We ran PET-OMat-S (machine-learned potential) on C15 CaNi2 (Fd-3m) and found that its formation energy is -0.2 eV/atom.
We ran rev-vdW-DF2 on ordered Sn₀.₂₅Ge₀.₇₅Se (Pm) (biaxial ε∥ = -1.5%, (001) plane) and found that its calculated band gap is 0.3 eV.
We ran CHGNet 0.3.0 (machine-learned potential) on LaIn₃ (Pm-3m) and found that its volume is 28 Å³/atom.
Experiment gives IrSi (Pnma) at ambient pressure a density of 13.1 g/cm³. We ran PBEsol on IrSi (F-43m) (at 12 GPa) and found that its lattice constant a is 5.181 Å, its density is 10.52 g/cm³, its mean distance to the nearest neighbour is 2.243 Å and its mean distance from the Ir site to its 4 nearest neighbours is 2.243 Å.
We ran PBEsol on PbZrO₃ (Amm2) (biaxial ε∥ = +3%, (001) plane) and found that its mean in-plane stress, positive in tension is 7.297 GPa.
When ordered Cd₀.₅Zn₀.₅Se₀.₅Te₀.₅ (P3m1) (biaxial ε∥ = +1%, (0001) plane) is calculated with LDA, the energy relative to the unstrained cell is 1.346 meV/atom and the mean in-plane stress, positive in tension is 0.883 GPa.
When CaCdCo₄O₈ (F-43m) is calculated with HSE06, the calculated smallest direct gap is 3.683 eV.
When SrPb₂Zr₂Nb₂O₁₂ (R-3m) is calculated with HSE06@PBE, the calculated smallest direct gap is 4.122 eV.
We ran LDA on ordered SnMoS₀.₅Se₃.₅ (P3m1) (biaxial ε∥ = +0.8%, (11-20) plane) and found that its calculated band gap is 0.0 eV.
We ran PET-OMat-S (machine-learned potential) on PdCuSn₈ (C222) and found that its bulk modulus is 47 GPa.
We ran PBEsol on LiAg₂Al (Fm-3m) and found that its density of states within about 0.2 eV of the Fermi level is 0.268 states/eV per atom, its mean Fermi velocity is 12.22 10⁵ m/s, its Drude plasma energy (mean over directions) is 8.417 eV and its resistivity times mean free path, ρλ (mean over directions) is 8.654 10⁻¹⁶ Ω m².
When ordered Sn₀.₅Si₀.₅O₂ (I-4) (same cell size and shape as GeSiO₄) is calculated with MACE-MPA-0+D3(BJ) (machine-learned potential), the shear modulus (Hill average) is 5.47 GPa, the Young's modulus (Hill average) is 15.26 GPa, the elastic constant C11 is 46.24 GPa, the elastic constant C12 is 3.37 GPa, the elastic constant C13 is 26.40 GPa and the elastic constant C33 is 28.95 GPa.